formula; system; method; remark; charge state stable throughout the band gap of GaN [e]
O vacancy with added 2 F near the interface of SiO2 on the polar faces of GaN; amorphous SiO2 on GaN(0001) (Ga face), interface no. 1, 0.7 Å from the interface into the SiO2; HSE06; "one site in one model; shallow levels aren't counted"; 0.00
an N dangling bond (backed by three Ga) with O in place of the N near the interface of Al2SiO5 on GaN(0001); 1.2 Å into the GaN from interface 2, the N face, (000-1), of GaN against Al2SiO5; HISS; "one site in one model; shallow levels aren't counted"; 0.00